Crystal, Case, Method, Remark, in-plane IR intensity per cell (x + y) [km/mol]
hydroxylated (101) face of α-cristobalite SiO₂ with 4.9 OH nm⁻² present as single silanols, "band of the O-H stretch of OH bonded to Ru and Si (one mode per cell) at the reacting site before the step O-Ru(C5H5)* + H2O + H2O → O-Ru(OH)* + CpH + H2O (earlier: RuCp2 binds at O-H and loses Cp as CpH), 1.6 nm² surface cell", PBEsol, "not checked against measurements; rough, from few k-points", 73